C13H20O5 (P21) was studied in r2SCAN+rVV10, where its electron effective mass for density of states calculations equals 21 m_0, its effective density of states in the conduction band at 300 K equals 2.5e+21 per cm³, its E_CB2 − E_CB1 equals 0.00 eV, its hole effective mass equals 24 m_0, its hole density-of-states effective mass equals 12 m_0 and its 300 K effective density of valence-band states NV equals 1.1e+21 per cm³.